Calculated properties

Al2Co in Cmcm; DFT-PBEsol; minimum optical phonon frequency ω_min at the Γ point (imaginary modes negative) 150.0 1/cm
ZnCd5Se3Te3 in P3m1; r2SCAN+D4; electron effective mass m* 0.10 m_e
B1 magnesium monoxide, [001]–[110] shear strain: +4.5%; hybrid DFT (HSE06); calculated lowest direct bandgap 6.354 eV [experiment: unstrained MgO (Fm-3m): band gap = 7.7 eV (approximate)]
magnesium telluride in R3m, 2 GPa; DFT-PBEsol (remark: without LO-TO splitting); maximum zone-center phonon frequency (no LO-TO splitting) 286 1/cm
ZnCuScMg in F-43m; SCAN; formation energy from the elements -0.34 eV atom⁻¹
fluorite-type cobalt disilicide, [110]–[001] shear strain: +4.5%; HSE03; calculated energy gap 0.00 eV
SnIn in I4_1/amd; DFT (r2SCAN); density of electronic states g(E) within roughly 0.2 eV on either side of the Fermi level 0.472 states/eV per atom; Fermi-surface average of vF 12.33 10⁵ m/s; Drude plasma energy ħω_p averaged over directions 9.641 eV; bare in-plane plasma frequency ωp,ab 9.438 eV; c-axis Drude plasma frequency 10.04 eV; (ρλ)_avg over directions 7.747 10⁻¹⁶ Ω m²
gallium sesquiselenide in I4_1md; hybrid DFT (HSE06); formation energy from the elements -0.71 eV atom⁻¹ [experiment: Ga2Se3 (cubic, F-43m): formation enthalpy = -0.8474 eV/atom (298 K)]